According to PBEsol, monoclinic RhPtCo₃Al₁₀ (Pm, #6) has a shortest Co–neighbor distance in the first coordination shell of 2.382 angstrom and a longest Co bond length in the first coordination shell of 2.698 angstrom.